Calculated properties

HSE06 on r2SCAN geometries run on H-substituted rutile GeO₂ (P42/mnm) ([H] = 2.2×10²¹ cm⁻³, 3.12% of O sites), periodic array of neutral dopants, at the undoped r2SCAN lattice, no spin-orbit coupling (remark: not checked against measurements) finished: theoretical band gap Eg of the undoped host = 3.719 eV
DFT (r2SCAN) run on bulk BAs (F-43m) in which 1.56% of the arsenic sites are occupied by carbon (impurity density 5.7×10²⁰ cm⁻³), periodic array of neutral dopants, at the undoped r2SCAN lattice, no spin-orbit coupling (remark: not checked against measurements) finished: theoretical band gap Eg of the undoped host = 1.368 eV
DFT (r2SCAN) run on bulk ZnSe (F-43m) in which 3.12% of the zinc sites are occupied by sodium (impurity density 6.9×10²⁰ cm⁻³), periodic array of neutral dopants, at the undoped r2SCAN lattice, no spin-orbit coupling (remark: not checked against measurements) finished: theoretical band gap Eg of the undoped host = 1.851 eV
TASK on r2SCAN geometries run on MgZnO₂ (Pmc2₁) with 6.25% Ge substitution for Mg (1.3×10²¹ cm⁻³), ordered alloy, periodic array of neutral dopants, at the undoped r2SCAN lattice, no spin-orbit coupling (remark: not checked against measurements) finished: theoretical band gap Eg of the undoped host = 3.779 eV, theoretical energy gap between the highest occupied and lowest unoccupied bands of the doped cell on the k-point mesh = 2.512 eV
TASK on r2SCAN geometries run on bulk AlP (F-43m) in which 3.12% of the aluminum sites are occupied by tin (impurity density 7.6×10²⁰ cm⁻³), periodic array of neutral dopants, at the undoped r2SCAN lattice, no spin-orbit coupling (remark: not checked against measurements) finished: theoretical band gap Eg of the undoped host = 2.491 eV
DFT (r2SCAN) run on Hf-doped MgZnO₂ (Pmc2₁) with 3.12% of the Mg sites replaced by Hf (6.6×10²⁰ cm⁻³), ordered alloy, periodic array of neutral dopants, at the undoped r2SCAN lattice, no spin-orbit coupling (remark: not checked against measurements) finished: theoretical band gap Eg of the undoped host = 2.659 eV
HSE06 on r2SCAN geometries run on SiGe (F-43m) with Se on 6.25% of the Ge sites (1.5×10²¹ cm⁻³), ordered alloy, periodic array of neutral dopants, at the undoped r2SCAN lattice, no spin-orbit coupling (remark: not checked against measurements) finished: theoretical band gap Eg of the undoped host = 1.091 eV
DFT (r2SCAN) run on bulk InAs (F-43m) in which 3.12% of the indium sites are occupied by titanium (impurity density 5.6×10²⁰ cm⁻³), periodic array of neutral dopants, at the undoped r2SCAN+rVV10 lattice, site symmetry -42m, no spin-orbit coupling (remark: not checked against measurements) finished: theoretical band gap Eg of the undoped host = 0.128 eV